First-principles data

At the r2SCAN level, trigonal Mn7As8 (P-3m1, #164) shows a calculated density of 6.11 g/cm^3, an energy above the convex hull of competing phases of 31 meV/atom, a cohesive energy per atom of 3.42 eV per atom and a DOS at EF of 0.40 per eV per atom. At the r2SCAN+U level, LiV2O4 spinel (element: Li) shows a calculated Eg after Li filling of 1.31 eV. At the r2SCAN level, orthorhombic K2CO3 (Pmmn, #59) shows an energy above the convex hull of competing phases of 25 meV/atom. At the PBE level, orthorhombic YNiO3 shows a net magnetic moment μ of 0.00 μB/atom. According to r2SCAN+rVV10, TlRhSn2S6 (P-31m) has a calculated density of 4.59 g/cm^3, an energy above the convex hull of competing phases of -34 meV/atom and a cohesive energy per atom of 3.95 eV per atom. At the PBE level, orthorhombic Pr2NCl3 (Ibam, #72) shows a calculated density of 4.50 g/cm^3 and an energy above the convex hull of competing phases of 9 meV/atom. According to an optimally tuned hybrid with spin-orbit coupling, LaScSe3 (Pnma) has a calculated bandgap energy of 2.50 eV. At the r2SCAN level, tetragonal GdOsSi3 (I4mm, #107) shows a maximum local magnetic moment of 7.05 Bohr magnetons, a magnetic polarization J of 0.00 T, a magnitude of the spin polarization at the Fermi level of 0.0 % and an E(lowest non-FM order) − E(FM) of -11 meV per magnetic atom.